Computed values

r²SCAN predicts that FeNi (space group P4/nmm) (-2% (110) biaxial strain) has a density of states within about 0.2 eV of the Fermi level of 0.872 states/eV per atom, a mean Fermi velocity of 3.221 10⁵ m/s, a spin polarisation near the Fermi level of -67.28 % and a largest spin moment on one atom of 2.838 μB. When unstrained Fe0.5Ni0.5 (alloy, Fm-3m) is measured, the ordered moment is 2.54 μB (single crystal, for Fe, 300 K, disordered, neutron scattering).
r²SCAN gives CuGaO2 (space group R3m) (uniaxial strain ε = +1.5% along [11-20]) a density of states within about 0.2 eV of the Fermi level of 0.329 states/eV per atom.
PBE predicts that Co3Ni3Cd2N2 (space group Pmmm) (+3% uniaxial strain along [100]) has a density of states within about 0.2 eV of the Fermi level of 0.844 states/eV per atom, a spin polarisation near the Fermi level of -52.25 % and a largest spin moment on one atom of 1.115 μB.
PBEsol predicts that V2O3 (space group R-3m) has a density of states within about 0.2 eV of the Fermi level of 0.417 states/eV per atom.
PBEsol gives NbO4V (space group P-4m2) (same cell size and shape as ScNbO4) a density of states within about 0.2 eV of the Fermi level of 0.325 states/eV per atom, a spin polarisation near the Fermi level of 85.41 % and a largest spin moment on one atom of 1.707 μB.
WC gives InLiO (space group P4/mmm) (remark: doubtful) a density of states within about 0.2 eV of the Fermi level of 0.153 states/eV per atom.
RPBE predicts that alpha-Ta2C (space group P-3m1) has a density of states within about 0.2 eV of the Fermi level of 0.229 states/eV per atom and a mean Fermi velocity of 4.539 10⁵ m/s.
LAK predicts that WVO4 (space group Cmmm) has a density of states within about 0.2 eV of the Fermi level of 0.268 states/eV per atom, a spin polarisation near the Fermi level of 73.30 % and a largest spin moment on one atom of 1.797 μB.